First-principles data

At the r2SCAN on HSE06 geometries level, an oxygen–vacancy defect pair (O<sub>C</sub>–v<sub>Si</sub>) in 4H-CSi (4H polytype, charge 0, spin 1, on the hexagonal site of C and the quasi-cubic site of Si, about Cs symmetry, nucleus: C with 4 Si at 1.88 to 1.90 Å, 2.95 Å from the atom with the most spin, mean of 2 alike) (remark: in a test radical the isotropic part was over 25% off the all-electron value) shows a carbon-13 contact hyperfine coupling of 8.27 MHz and a dipolar ¹³C hyperfine coupling constant T (A∥ = a<sub>iso</sub> + 2T) of 1.90 MHz.